Simulation summary

An O atom (bonded to 1 In, 1 Ga and 2 Zn; 3.76 Å from the defect) at interstitial H (charge -1; as H on metal; nearest metals Ga at 1.6 Å, Ga at 3.3 Å, Zn at 3.5 Å, Zn at 3.5 Å and Ga at 3.6 Å) in a-InGaZnO₄ (low density, 4.75 g/cc) was studied in HSE06 on r2SCAN geometries (remark: such values missed their lab check; a learned potential made the glass; usually not the lowest form at this charge; includes a lasting rearrangement of the glass), where its ¹⁷O quadrupole coupling constant (C_Q) equals 2.33 MHz.

Within LAK on r2SCAN geometries, an O atom (bonded to 3 In and 1 Zn; 2.91 Å from the defect) at an O vacancy holding one H (charge +1; as H on metal; the missing O was bonded to 4 In; nearest metals In at 2.1 Å, In at 2.1 Å, In at 2.4 Å, In at 2.5 Å and In at 3.6 Å) in amorphous In-Zn-O with In:Zn = 1:1 (remark: such values missed their lab check; a learned potential made the glass) is found to have a ¹⁷O quadrupole coupling constant (C_Q) of 1.17 MHz.